Calculated properties

MACE-MPA-0 (machine-learned potential) run on rhombohedral Ba₂PtPdGa₆ (R3̄m) finished: G_VRH = 13.52 GPa, polycrystalline Young's modulus (Hill) = 37.83 GPa, C11 = 86.54 GPa, C12 = 50.90 GPa, C13 = 45.75 GPa, C33 = 106.1 GPa